Calculated properties

CsTi₃S₆ [P3̄1m]; GGA-PBE; net moment 0.0 μB/atom
CuAlTe2 [Cmmm]; r²SCAN; net moment 0.0 μB/atom
LiTl3Cl6 [P21/c]; r²SCAN+rVV10; net moment 0.0 μB/atom
TlLaI [R3̄m]; r²SCAN; net moment 0.0 μB/atom
PtTi₂Te₄ [C2/m]; r²SCAN+rVV10; net moment 0.0 μB/atom
TlPbLaF₆ [Imm2]; r²SCAN; net moment 0.0 μB/atom
Ca₂MgZn₂ [P4/mbm]; r²SCAN; net moment 0.0 μB/atom
CsInSiO₄ [Imm2]; r²SCAN+rVV10; net moment 0.0 μB/atom
Ba₄Bi₂Co₄O₁₃ [P1]; r²SCAN+U; net moment 0.0 μB/atom
Cs₂W₃P₃ [P6̄m2]; GGA-PBE; net moment 0.0 μB/atom
CsCl-type YTl [Pm3̄m]; GGA-PBE; net moment 0.0 μB/atom
TlF [P2₁3]; r²SCAN+rVV10; net moment 0.0 μB/atom
Hf₂PbB [P6₃/mmc]; r²SCAN; net moment 0.0 μB/atom
Li₂Tl₂OBr₂ [I4/mmm]; rev-vdW-DF2; net moment 0.0 μB/atom
Cu₂ZnSiS₄ [Pnma]; r²SCAN; net moment 0.0 μB/atom
CaF2-type PtGa₂; r²SCAN; net moment 0.0 μB/atom